We ran transition-state theory on r²SCAN+rVV10 on bis(cyclopentadienyl)cobalt adsorbed on a full inhibitor layer of acetic acid (bound by AcOH → C2H3O2* + ½ H2; 6.8 per nm²), less one molecule per cell, on clean Co(0001) surface (1.47 nm² supercell) (remark: not checked against measurements; its electronic state is in doubt; the inhibitors move aside, over an unknown barrier; with estimated vibrations) and found that its Arrhenius parameter Ea of molecular desorption at 250 °C is 0.41 eV, its log10 of the desorption prefactor of the molecularly adsorbed species in s⁻¹ at 250 °C is 16.5, its lg(k_des/s⁻¹), molecular desorption, T = 150 °C is 11.6 and its lg(k_des/s⁻¹), molecular desorption, T = 250 °C is 12.5. When WF6 adsorbed on a full inhibitor layer of aniline (bound by aniline → C6H6N* + ½ H2; 2.7 per nm²) on clean W(110) surface (1.48 nm² supercell) is calculated with transition-state theory on optB88-vdW//r²SCAN+rVV10 (remark: not checked against measurements; the adsorbed precursor is ionized, so this holds only at about one per cell; with estimated vibrations), the Arrhenius parameter Ea of molecular desorption at 400 °C is 1.06 eV, the lg(k_des/s⁻¹), molecular desorption, T = 250 °C is 5.2, the lg(k_des/s⁻¹), molecular desorption, T = 400 °C is 7.5 and the lg(k_des/s⁻¹), molecular desorption, T = 550 °C is 9.0. We ran transition-state theory on rev-vdW-DF2//r²SCAN+rVV10 on tricarbonyl(trimethylenemethane)ruthenium adsorbed on a full inhibitor layer of (dimethylamino)trimethylsilane (bound by SiMe3(NMe2) → SiC3H9* + C2H6N*; 0.7 per nm²) on dried a-SiO2 substrate with strained Si exposed at the surface and free OH at 1.4 groups/nm² (1.45 nm² supercell) (remark: not checked against measurements; one patch of a glass that a learned potential made; the slab has a lower form; with estimated vibrations) and found that its Arrhenius parameter Ea of molecular desorption at 250 °C is 0.47 eV, its lg(k_des/s⁻¹), molecular desorption, T = 150 °C is 11.9 and its lg(k_des/s⁻¹), molecular desorption, T = 250 °C is 13.0. We ran transition-state theory on optB88-vdW//r²SCAN+rVV10 on H2 adsorbed on TiN(111), with a full layer of O in the places of the next N, and H on one O in three, carrying the product of O-H* + RuCpEt(CO)2 → O-RuEt(CO)2* + CpH (0.93 nm² supercell) (remark: not checked against measurements; the precursor's own reaction is doubtful) and found that its Arrhenius parameter Ea of molecular desorption at 250 °C is 0.04 eV, its lg(k_des/s⁻¹), molecular desorption, T = 150 °C is 12.5, its lg(k_des/s⁻¹), molecular desorption, T = 250 °C is 12.6, its lg(k_des/s⁻¹), molecular desorption, T = 350 °C is 12.7 and its lg(k_des/s⁻¹), molecular desorption, T = 450 °C is 12.7. We ran transition-state theory on r²SCAN+rVV10 on trimethylindium adsorbed on a full inhibitor layer of butanethiol (bound by BuSH + OH* → C4H9S* + H2O; 3.3 per nm²), less one molecule per cell, on a-HfO2 with a surface OH coverage of 6.7 per nm² (1.19 nm² supercell) (remark: not checked against measurements; one patch of a glass that a learned potential made; with estimated vibrations) and found that its Arrhenius parameter Ea of molecular desorption at 250 °C is 1.04 eV, its log10 of the desorption prefactor of the molecularly adsorbed species in s⁻¹ at 250 °C is 18.9, its lg(k_des/s⁻¹), molecular desorption, T = 150 °C is 6.5, its lg(k_des/s⁻¹), molecular desorption, T = 250 °C is 8.8 and its lg(k_des/s⁻¹), molecular desorption, T = 350 °C is 10.4. When bis(ethylcyclopentadienyl)ruthenium adsorbed on a full inhibitor layer of p-toluidine (bound by toluidine → C7H8N* + ½ H2; 1.9 per nm²), less one molecule per cell, on clean Ru(0001) surface (1.57 nm² supercell) is calculated with transition-state theory on r²SCAN+rVV10 (remark: not checked against measurements; with estimated vibrations), the Arrhenius parameter Ea of molecular desorption at 250 °C is 2.61 eV, the log10 of the desorption prefactor of the molecularly adsorbed species in s⁻¹ at 250 °C is 18.5, the lg(k_des/s⁻¹), molecular desorption, T = 150 °C is -12.7, the lg(k_des/s⁻¹), molecular desorption, T = 250 °C is -6.7 and the lg(k_des/s⁻¹), molecular desorption, T = 350 °C is -2.7. We ran transition-state theory on rev-vdW-DF2//r²SCAN+rVV10 on bis(ethylcyclopentadienyl)ruthenium adsorbed on a full inhibitor layer of (3-aminopropyl)triethoxysilane (bound by APTES → SiC9H22NO3* + H*; 1.7 per nm²) on a-Si3N4 slab terminated by NH2 (4.3 nm⁻²) and NH (4.3 nm⁻²) (1.16 nm² supercell) (remark: not checked against measurements; one patch of a glass that a learned potential made; the reference layer relaxed to a lower form; the slab has a lower form; with estimated vibrations) and found that its Arrhenius parameter Ea of molecular desorption at 250 °C is 0.67 eV, its lg(k_des/s⁻¹), molecular desorption, T = 150 °C is 10.3, its lg(k_des/s⁻¹), molecular desorption, T = 250 °C is 11.8 and its lg(k_des/s⁻¹), molecular desorption, T = 350 °C is 12.8. We ran transition-state theory on r²SCAN+rVV10 on MoCl5 adsorbed on a full inhibitor layer of (dimethylamino)dimethyl(octyl)silane (bound by SiMe2(nOct)(NMe2) → SiC12H28N* + ½ H2; 2.6 per nm²) on bare Mo(110) (1.54 nm² cell) (remark: not checked against measurements; each molecule is taken to wait as the bound ion; the adsorbed precursor is ionized, so this holds only at about one per cell; with estimated vibrations) and found that its Arrhenius parameter Ea of molecular desorption at 400 °C is 2.27 eV, its log10 of the desorption prefactor of the molecularly adsorbed species in s⁻¹ at 400 °C is 16.8, its lg(k_des/s⁻¹), molecular desorption, T = 250 °C is -5.1, its lg(k_des/s⁻¹), molecular desorption, T = 400 °C is -0.2 and its lg(k_des/s⁻¹), molecular desorption, T = 550 °C is 2.9. When tricarbonyl(trimethylenemethane)ruthenium adsorbed on a full inhibitor layer of 3-hexyne (bound by hexyne + H* → C6H11*; 2.7 per nm²), less one molecule per cell, on amorphous WO3 with 4.1 OH per nm² (a model of tungsten's native oxide) (1.46 nm² cell) is calculated with transition-state theory on r²SCAN+rVV10 (remark: not checked against measurements; one patch of a glass that a learned potential made; with estimated vibrations), the Arrhenius parameter Ea of molecular desorption at 250 °C is 0.61 eV, the log10 of the desorption prefactor of the molecularly adsorbed species in s⁻¹ at 250 °C is 17.6, the lg(k_des/s⁻¹), molecular desorption, T = 150 °C is 10.2, the lg(k_des/s⁻¹), molecular desorption, T = 250 °C is 11.7 and the lg(k_des/s⁻¹), molecular desorption, T = 350 °C is 12.6. When tricarbonyl(trimethylenemethane)ruthenium adsorbed on a full inhibitor layer of bis(dimethylamino)dimethylsilane (bound by SiMe2(NMe2)2 + H* → SiC4H12N* + C2H7N; 2.0 per nm²), less one molecule per cell, on a-MoO3 with 4.1 OH/nm² (Mo native oxide model) (1.46 nm² supercell) is calculated with transition-state theory on optB88-vdW//r²SCAN+rVV10 (remark: not checked against measurements; one patch of a glass that a learned potential made; the reference layer relaxed to a lower form; with estimated vibrations), the Arrhenius parameter Ea of molecular desorption at 250 °C is 1.04 eV, the lg(k_des/s⁻¹), molecular desorption, T = 150 °C is 5.2, the lg(k_des/s⁻¹), molecular desorption, T = 250 °C is 7.6 and the lg(k_des/s⁻¹), molecular desorption, T = 350 °C is 9.1. We ran transition-state theory on HSE06-D3(BJ)//r²SCAN+rVV10 on H2 adsorbed on Si(100)-(2×1), with one H on each dimer atom, carrying the product of Si-H* + Ru(C6H6)(chd) → Si-Ru(C6H6)(chd·H)* (1.18 nm² supercell) (remark: not checked against measurements) and found that its Arrhenius parameter Ea of molecular desorption at 250 °C is 0.01 eV, its lg(k_des/s⁻¹), molecular desorption, T = 150 °C is 12.2, its lg(k_des/s⁻¹), molecular desorption, T = 250 °C is 12.2, its lg(k_des/s⁻¹), molecular desorption, T = 350 °C is 12.2 and its lg(k_des/s⁻¹), molecular desorption, T = 450 °C is 12.2. When AlCl3 adsorbed on a full inhibitor layer of aniline (bound by aniline → C6H6N* + ½ H2; 5.4 per nm²) on bare Cu(111) (1.48 nm² cell) is calculated with transition-state theory on rev-vdW-DF2//r²SCAN+rVV10 (remark: not checked against measurements; with estimated vibrations), the Arrhenius parameter Ea of molecular desorption at 250 °C is 0.61 eV, the lg(k_des/s⁻¹), molecular desorption, T = 150 °C is 9.2, the lg(k_des/s⁻¹), molecular desorption, T = 250 °C is 10.6 and the lg(k_des/s⁻¹), molecular desorption, T = 350 °C is 11.5. We ran transition-state theory on r²SCAN+rVV10 on H2O adsorbed on a full inhibitor layer of aniline (bound by aniline + OH* → C6H6N* + H2O; 3.8 per nm²) on OH-terminated disordered RuO2 layer on Ru(0001) at 3.8 OH/nm², modelling native ruthenium oxide (1.57 nm² supercell) (remark: this method missed its lab check on layers' densities and losses; its electronic state is in doubt; one patch of a glass that a learned potential made) and found that its Arrhenius parameter Ea of molecular desorption at 250 °C is 1.19 eV, its log10 of the desorption prefactor of the molecularly adsorbed species in s⁻¹ at 250 °C is 17.1, its lg(k_des/s⁻¹), molecular desorption, T = 150 °C is 3.0, its lg(k_des/s⁻¹), molecular desorption, T = 250 °C is 5.7, its lg(k_des/s⁻¹), molecular desorption, T = 350 °C is 7.5 and its lg(k_des/s⁻¹), molecular desorption, T = 450 °C is 8.8. We ran transition-state theory on r²SCAN+rVV10 on (cyclopentadienyl)trimethoxohafnium adsorbed on bare cubic TaN(100), distorted (1.54 nm² cell) (remark: not checked against measurements; a structure isn't fully relaxed; the ideal slab's distortion is peculiar to this cell) and found that its Arrhenius parameter Ea of molecular desorption at 250 °C is 4.47 eV, its log10 of the desorption prefactor of the molecularly adsorbed species in s⁻¹ at 250 °C is 23.6, its lg(k_des/s⁻¹), molecular desorption, T = 150 °C is -29.7, its lg(k_des/s⁻¹), molecular desorption, T = 250 °C is -19.5, its lg(k_des/s⁻¹), molecular desorption, T = 350 °C is -12.6 and its lg(k_des/s⁻¹), molecular desorption, T = 450 °C is -7.6. When tetrakis(dimethylamido)zirconium adsorbed on a full inhibitor layer of aniline (bound by aniline + OH* → C6H6N* + H2O; 2.3 per nm²), less one molecule per cell, on hydroxylated ZrO2(-111) in the monoclinic phase, with 4.5 bridging OH/nm² (1.33 nm² supercell) is calculated with transition-state theory on ωB97M-V//r²SCAN+rVV10 (remark: not checked against measurements; with estimated vibrations), the Arrhenius parameter Ea of molecular desorption at 250 °C is 2.37 eV, the lg(k_des/s⁻¹), molecular desorption, T = 150 °C is -3.0, the lg(k_des/s⁻¹), molecular desorption, T = 250 °C is 2.4 and the lg(k_des/s⁻¹), molecular desorption, T = 350 °C is 6.1.